First-principles data

With HSE06, we obtain for a Ti interstitial defect (Ti_i) in YAG garnet (remark: a lower state may be missing; less sure for a partly filled d or f shell; a charge may not be stable; the carriers may be the host's own; the host's gap may be too narrow; this method missed its lab check) a charge-state transition level (0/2−) referenced to the VBM of 6.16 eV and a charge-state transition level (0/2−) under the CBM of 0.13 eV. With r2SCAN+rVV10//rev-vdW-DF2, we obtain for the reaction MoCp(CO)2(NO)* + O* → Mo(cyclo[CCHCHCHCH])(CO)2(NO)* + OH* on Mo(110) (remark: the same calculation in rev-vdW-DF2 missed its lab check; a much lower path may exist; further bonds break past the saddle) a transition-state energy relative to the separately adsorbed reactants of 2.70 eV. With HSE06, we obtain for a substitutional Ti impurity at the Ga site (TiGa) in 3C-gallium phosphide (in its lowest form at each charge) (remark: not checked against measurements) a relaxation volume in charge state 0 of 6.0 Å^3, a (dE_f/dε_∥)_min over orientations, (001) biaxial strain, tension positive, q = 0 of -48 meV/%, a largest (most positive or least negative) strain derivative of the formation energy among defect orientations, (001) biaxial tension, q = 0 of -16 meV/%, a lowest slope of formation energy vs. tensile strain among defect orientations, uniaxial stress along [110], charge 0 of -24 meV/% and a strain sensitivity of the defect formation energy under [110] uniaxial tensile stress, signed maximum over orientations (q = 0) of -8 meV/%. Calculations on Zr on the Al site at the 180° domain boundary on the (10-10) plane in wurtzite AlN (the zigzag inversion boundary IDB*, charge +1, one defect per 185 Å² of wall) with LDA on r2SCAN+rVV10 geometries (remark: not checked against measurements; uncorrected for its images' field, which can attract the wall) yield a binding energy of the defect to the domain wall, positive for attraction of 0.057 eV and a magnitude of the energy change of the defect from one domain to the other of 0.000 eV. With transition-state theory on rev-vdW-DF2//r2SCAN+rVV10, we obtain for the reaction [C5H7O2]* + Ru(EtCp)(dmpd) → dmpd* + [C5H7O2]Ru(EtCp) (Ru(EtCp)(dmpd) = (2,4-dimethylpentadienyl)(ethylcyclopentadienyl)ruthenium) at a full inhibitor layer of acetylacetone (enol) (bound by Hacac + NH2* → C5H7O2* + NH3; 3.4 per nm²) on amorphous Si3N4 with surface densities of 4.3 NH2 and 4.3 NH per nm² (1.16 nm² cell, gas at 10 Pa) (remark: not checked against measurements; a structure isn't fully relaxed; from a constrained structure, not a true saddle; its edge-sharing tetrahedra may be unusually reactive; one patch of a glass that a learned potential made; the slab has a lower form; with estimated vibrations) a log10 of the rate constant from the adsorbed state in s⁻¹ at 250 °C of -63.9. Calculations on InGaZnO4 (R3m) with Sb on 11.1% of the Ga sites (1.4×10²¹ cm⁻³) (crystal with Ga and Zn in separate layers, periodic array of neutral dopants, at the undoped r2SCAN lattice, no spin-orbit coupling) with LAK on r2SCAN geometries (remark: not checked against measurements; one dopant per cell can't show mixed charge states) yield a number of free carriers per dopant atom in the host bands of 0.00. With RPBE//rev-vdW-DF2, we obtain for the dissociation of adsorbed CH3CH2C to adsorbed CH3CHC and H on Sc/Si-terminated ScSi(010) (unit cell with c < a < b) (remark: the program warned about an electronic state) a transition-state energy relative to the adsorbed reactant of 0.80 eV. Calculations on Si-doped polar orthorhombic (Pca2_1) ZrO2 with Si on 3.12% of the cation sites and uncompensated vacancies on 1.56% of the O sites (stress-free, one quasi-random Zr31SiO63 cell, single domain, axis 1 the long one and 3 along the polarization as counted from fluorite) with HSE06 (remark: not checked against measurements) yield a second-order elastic constant C11 of 327 GPa, a second-order elastic constant C22 of 380 GPa, a second-order elastic constant C33 of 377 GPa, a second-order elastic constant C23 of 125 GPa, a second-order elastic constant C13 of 93 GPa and a second-order elastic constant C12 of 124 GPa.